Computed values

## bare Cu(100) substrate, ordered monolayer of the carboxylic acid C5H10O2 (R-COOH → RCOO* + ½ H2, R = butyl), grafting density 3.94 molecules/nm², 1 per simulation cell
r2SCAN+rVV10 on rev-vdW-DF2 geometries results
remark: this kind of calculation missed its lab check; such changes were mostly too negative
WF shift vs. uncoated substrate: -0.88 eV

## HfO₂(-111) (monoclinic, clean surface), ordered monolayer of the amine C12H27N (R-NH2 → RNH2*, R = dodecyl), grafting density 4.58 molecules/nm², 2 per simulation cell
BEEF-vdW on rev-vdW-DF2 geometries results
remark: this kind of calculation missed its lab check; such changes were mostly too negative
work function change upon coating (vacuum level shift, no band bending): -2.70 eV

## pristine α-Al₂O₃(0001), ordered monolayer of C6H6O (R-OH → RO* + H*, R = phenyl, H* on a surface anion), grafting density 5.11 molecules/nm², 2 per simulation cell
rev-vdW-DF2 results
remark: this kind of calculation missed its lab check; such changes were mostly too negative
work function change upon coating (vacuum level shift, no band bending): 1.49 eV